| Compound | Symmetry | Case | Functional | Remark | Result |
|---|---|---|---|---|---|
| Ta-W compound TaW<sub>2</sub> | No. 69 | - | r2SCAN meta-GGA | - | density of states within about 0.4 eV of the Fermi level 0.464 states/eV per atom |
| α-PbO2-type GeO<sub>2</sub> | - | Ag<sub>Ge</sub> center, on 1 of 8 sublattice sites | GGA-PBEsol | - | net spin moment of the cell 1 μB; largest spin moment on one atom 0.343 μB |
| Mg<sub>2</sub>SnSiN<sub>4</sub>(100) surface | No. 82 | d<sub>slab</sub> = 7.1 Å | GGA-PBE | - | work function 5.4 eV |
| GeSi<sub>5</sub>N<sub>8</sub> | No. 82 | O<sub>N</sub> center (next to 1 Ge and 2 Si), on 1 of 16 sublattice sites | GGA-PBE | - | net spin moment of the cell 1 μB; largest spin moment on one atom 0.138 μB |
| Mo<sub>2</sub>Se<sub>3</sub>S | - | nanosheet | GGA-PBE | doubtful | ionization potential 5.3 eV |
| β-GaTe | - | - | PBE+D3(BJ) | - | density of states within about 0.4 eV of the Fermi level 0.031 states/eV per atom |
| Al<sub>4</sub>PBi<sub>2</sub>Sb | No. 156 | V<sub>P</sub> (q = 0) center, 32-atom simulation cell, with respect to the elemental phases | r2SCAN meta-GGA | - | formation energy 3.5 eV |
| titanium niobium nitride Ti<sub>6</sub>NbN<sub>7</sub> | No. 166 | C<sub>N</sub> center (site 1 of 4), with 4.76% carbon | GGA-PBE | - | density of states within about 0.4 eV of the Fermi level 0.427 states/eV per atom |